Computed values

## In2 Li1 S4 in Fd-3m
r²SCAN results
root-mean-square band velocity at EF: 1.91 10⁵ m/s
a-axis plasma frequency: 1.52 eV
Drude plasma frequency for E ∥ b: 1.52 eV
plasma frequency along the c axis: 1.52 eV